DFT results

ScYN₂ (C2/m) by r2SCAN meta-GGA (remark: doubtful: it includes the strain energy of another functional's geometry) → heat of formation -2.06 eV atom⁻¹
Mo2ReS6 (P3m1) by PBE+D3(BJ) → lattice parameter a 3.158 Å, lattice parameter c 17.86 Å, theoretical density 6.140 g/cm³, mean nearest-neighbor separation 2.398 Å, min. Re–1NN distance 2.388 Å, first-shell Re bond distance (max.) 2.397 Å
Cd₃S₂Se (P3̄m1) by HSE06+D3(BJ) → theoretical bandgap energy 0.68 eV
ReVSTe₃ (P3m1), 1 GPa by PBE+D3(BJ) → theoretical bandgap energy 0.00 eV